Calculated properties

- Ca4Cu3Al in Pmm2, Ag atom occupying a Cu lattice site (site 1 of 3), 1 in 12: GGA-PBEsol density of states within about 0.4 eV of the Fermi energy 0.663 states/eV per atom
- PtSi2 in Pnnm, Al atom occupying a Si lattice site, 1 in 16: HSE density of states within about 0.4 eV of the Fermi energy 0.261 states/eV per atom
- Hf3MoC2Si2 in P3m1, neutral C-site vacancy (next to 3 Hf and 3 Mo), 32-atom cell: GGA-PBEsol density of states within about 0.4 eV of the Fermi energy 0.355 states/eV per atom
- CaRhN in P4/mmm, C atom occupying a N lattice site, 1 in 8: r²SCAN density of states within about 0.4 eV of the Fermi energy 0.429 states/eV per atom
- Rh3Ni3Cu2Al8 in P4/mmm, neutral Rh-on-Al antisite (14-fold site), 32-atom cell: GGA-PBEsol density of states within about 0.4 eV of the Fermi energy 0.434 states/eV per atom
- MgAg2AsS4 in I-4, neutral Mg-site vacancy, 32-atom cell: LDA density of states within about 0.4 eV of the Fermi energy 0.278 states/eV per atom
- In2Se in P6_3/mmc, Pb atom occupying an In lattice site, 1 in 16: TM density of states within about 0.4 eV of the Fermi energy 0.378 states/eV per atom
- Ca2IrNi4Sb3 in C222, Cu substituting for Ni (site 3 of 3), 1 in 12: vdW-DF-cx density of states within about 0.4 eV of the Fermi energy 0.808 states/eV per atom
- HfSi2 in P2_1/m: rSCAN density of states within about 0.4 eV of the Fermi energy 0.271 states/eV per atom
- Sr8ZnBi5 in I-4: optPBE-vdW density of states within about 0.4 eV of the Fermi energy 0.412 states/eV per atom
- ordered Mg0.125Cd0.625Hg0.25Te in Pm, neutral Te-site vacancy (site 1 of 8), 32-atom cell: v2-sregTM density of states within about 0.4 eV of the Fermi energy 0.154 states/eV per atom
- La2Pt4Ga3Al in P-4m2, neutral Pt vacancy (site 2 of 3), 30-atom cell: GGA-PBEsol density of states within about 0.4 eV of the Fermi energy 0.630 states/eV per atom
- LaScZn4 in F-43m, Zr atom occupying a Sc lattice site, 1 in 4: TM density of states within about 0.4 eV of the Fermi energy 0.700 states/eV per atom
- Ba2MgCu2 in P4/mbm, neutral Ba vacancy, 40-atom cell: HSE density of states within about 0.4 eV of the Fermi energy 0.563 states/eV per atom
- CoNi14Cu in Amm2, neutral Ni-site vacancy (site 2 of 7), 48-atom cell: BEEF-vdW density of states within about 0.4 eV of the Fermi energy 1.435 states/eV per atom, electron spin polarization in an energy window around E_F -68.51 %, net spin magnetic moment per cell 29.39 μ_B, largest local magnetic moment (spin contribution) 1.760 μ_B
- Ca6RhPt in P-31c, neutral Pt-site vacancy, 32-atom cell: MS-PBEl density of states within about 0.4 eV of the Fermi energy 0.591 states/eV per atom
- Sc3Cu4Ge4 in C2/m, Zr atom occupying a Sc lattice site (6-fold site), 1 in 9: AM05 density of states within about 0.4 eV of the Fermi energy 0.260 states/eV per atom
- TcBr3 in Pmmn: HSE12s density of states within about 0.4 eV of the Fermi energy 0.458 states/eV per atom
- Ba2Pt6GaGe in R-3m, K atom occupying a Ba lattice site, 1 in 6: HSE density of states within about 0.4 eV of the Fermi energy 0.295 states/eV per atom
- SrMoNiP2 in I-4m2: rev-vdW-DF2 density of states within about 0.4 eV of the Fermi energy 0.514 states/eV per atom
- Y10In3Te3 in P-62m, neutral In-on-Y antisite (next to 2 In, 3 Te and 10 Y), 32-atom cell: SG4 density of states within about 0.4 eV of the Fermi energy 0.785 states/eV per atom
- NaSrRu2O6 in Pmc2_1, neutral Sr-on-Na antisite, 40-atom cell: GGA-PBEsol density of states within about 0.4 eV of the Fermi energy 0.621 states/eV per atom, net spin magnetic moment per cell 11.51 μ_B, largest local magnetic moment (spin contribution) 0.856 μ_B
- TaSn3SSe7 in Pm, Bi atom occupying a Se lattice site (site 7 of 7), 14.3% Bi: r2SCAN+D3(BJ) (remark: doubtful: the average over energy may be far from the value at the Fermi level itself, and can even change the other way) density of states within about 0.4 eV of the Fermi energy 0.223 states/eV per atom
- CrCo7 in Fm-3m, neutral Cr-on-Co antisite (next to 10 Co and 2 Cr), 32-atom cell: r²SCAN (remark: doubtful) density of states within about 0.4 eV of the Fermi energy 0.885 states/eV per atom, electron spin polarization in an energy window around E_F -12.46 %, net spin magnetic moment per cell 53.43 μ_B, largest local magnetic moment (spin contribution) 2.442 μ_B